Computed values

compound; symmetry; case; method; remark; surface energy per unit area [J m⁻²]
zirconium lead oxide ZrPbO4; I41/a; (110) surface, film 5.5 angstroms in thickness; r2SCAN meta-GGA; -; 1.38
calcium silver copper nitride Ca4AgCuN2; Amm2; (110) surface, film 5.7 angstroms in thickness; DFT (PBEsol); -; 0.97
Zr-Sn compound Zr8Sn; I4/mmm; (110) surface, film 20.4 angstroms in thickness; MACE-MPA-0 (machine-learned potential); -; 1.49
magnesium germanide Mg2Ge; P-62m; (10-10) surface, film 6.2 angstroms in thickness; r2SCAN meta-GGA; -; 0.94
Ti-Ta-Mn compound Ti2TaMn; P4/mmm; (110) surface, film 8.4 angstroms in thickness; HSE06 hybrid DFT; doubtful: it includes the strain energy of another functional's geometry; 2.55
rubidium silver rhodium chloride Rb2AgRhCl6; Fm-3m; (110) surface, film 14.0 angstroms in thickness; r2SCAN meta-GGA; -; 0.30
ErCu2In; Fm-3m; (110) surface, 6.9 Å film; DFT (PBEsol); -; 1.20
Cr2Mn; P-3m1; (10-11) surface, 9.9 Å film; HSE06 hybrid DFT; doubtful: it includes the strain energy of another functional's geometry; 3.89
Mg-La-Ga-Al compound MgLaGa2Al; I-4m2; (100) surface, film 4.3 angstroms in thickness; MACE-MPA-0 (machine-learned potential); -; 0.91
mercury zinc oxide HgZnO2; R-3m; (10-10) surface, film 5.5 angstroms in thickness; DFT-LDA; -; 1.05
MnNi3Ga2; P-3m1; (10-10) surface, 7.0 Å film; PET-OMat-S (machine-learned potential); -; 1.64
niobium tungsten titanium oxide Nb2WTiO8; Cmmm; (010) surface, film 10.3 angstroms in thickness; DFT (PBEsol); -; 1.05
cesium vanadium iodide CsVI3; P63/mmc; (10-10) surface, film 6.9 angstroms in thickness; r²SCAN+D3(BJ)-ATM; not the ground state; 0.15
Sr2Sb2Te(100) surface; I4/mmm; film 8.6 angstroms in thickness; DFT (PBEsol); -; 0.55
Mg-Au-Zn compound MgAuZn2; I4/mmm; (100) surface, film 10.1 angstroms in thickness; DFT (PBEsol); -; 1.14
Au-Ag-Cu compound Au2Ag3Cu2; Cmmm; (100) surface, film 10.2 angstroms in thickness; DFT (PBEsol); -; 1.26
Nb-Cr-Mn compound Nb5CrMn4; P4/mmm; (110) surface, film 6.4 angstroms in thickness; r2SCAN meta-GGA; -; 2.23
Ba2PtPd; P21/m; (100) surface, 5.7 Å film; MACE-MPA-0 (machine-learned potential); -; 0.29
Co2CuAl3; P4/mmm; (110) surface, 4.0 Å film; MACE-MPA-0 (machine-learned potential); -; 1.77
Au-Cu-Ni-Sn compound AuCu2NiSn2; C2/m; (100) surface, film 6.5 angstroms in thickness; r²SCAN+rVV10; -; 1.09
BaIrRhB2; I-4m2; (100) surface, 7.8 Å film; HSE12s; doubtful: it includes the strain energy of another functional's geometry; 1.56
Rh-Cu compound Rh4Cu; I4/m; (110) surface, film 8.4 angstroms in thickness; DFT (PBEsol); -; 2.93
La3PSe2(001) surface; Immm; film 12.8 angstroms in thickness; DFT-LDA; doubtful: it includes the strain energy of another functional's geometry; 0.92
CdAlSbS; R3m; (11-20) surface, 8.5 Å film; N12; doubtful: it includes the strain energy of another functional's geometry; 0.36